DFT results

Crystal & Space group & Case & Theory & Remark & Net spin moment of the cell [μB] & Largest spin moment on one atom [μB] \\
\hline
ordered Ga$_{0.75}$Al$_{0.25}$N & No. 160 & neutral vacant Ga site (site 3 of 3), 32-atom simulation cell & DFT (PBEsol) & - & 3 & 0.536 \\
ZrCdF$_6$ & No. 225 & neutral interstitial F, 32-atom simulation cell & HSE06 hybrid DFT & - & 1 & 0.841 \\
ScCr2AlO6 & R3 & neutral Sc interstitial, 40-atom cell & r2SCAN meta-GGA & - & 21 & 2.413 \\
VSe$_5$ & - & Ti substituting for vanadium in a sheet, substitution level 1/6 & HSE06 hybrid DFT & - & 4.834 & 1.412 \\
CuRbO$_2$ & No. 15 & Ba substituting for Rb, substitution level 1/8 & r2SCAN meta-GGA & - & 1 & 0.285 \\
CsPH & No. 1 & neutral vacant H site (3-fold site), 36-atom simulation cell & vdW-DF-cx & - & 1 & 0.457 \\
CuKS & No. 62 & I substituting for S, substitution level 1/8 & DFT-LDA & doubtful: the moment doesn't fit the electron count, so bands are partly filled on this k-mesh & 0.779 & 0.082 \\
GeSe$_2$ & No. 122 & Co substituting for Ge, substitution level 1/10 & r2SCAN+rVV10 & - & 3 & 1.946 \\
MgSiO$_3$ post-perovskite & No. 63 & As substituting for Mg, substitution level 1/6 & HLE17 & - & 0.999 & 0.397 \\
Ag$_2$BeSiSe$_4$ & No. 82 & Br substituting for Se, substitution level 1/16 & SCAN+rVV10 & - & 1 & 0.241 \\
CoI$_2$O$_6$ & No. 4 & N substituting for O (site 1 of 6), substitution level 1/24 & r2SCAN meta-GGA & - & 13 & 2.787 \\
fergusonite YNbO4 & C2/c & Hf substituting for Nb, 1 in 4 & r2SCAN+rVV10 & - & 1 & 0.252 \\
Mn$_2$GeBr$_6$ & No. 12 & Cu substituting for Mn, substitution level 1/8 & rVV10 & doubtful: it relaxed to a cell whose proportions differ from the given one's by over 8% & 34 & 4.501 \\
CuSiO3 & Pmma & Sn substituting for Si, 25% Sn & r2SCAN+rVV10 & not the ground state & 4 & 0.712 \\
ordered AgCl$_{0.75}$Br$_{0.25}$ & No. 121 & Te substituting for Cl (site 2 of 2), substitution level 1/12 & DFT (PBEsol) & doubtful & 0.333 & 0.080 \\
Al$_3$GaIn$_3$N$_7$ & No. 160 & neutral interstitial In, 42-atom simulation cell & DFT (PBEsol) & doubtful & 0.223 & 0.017 \\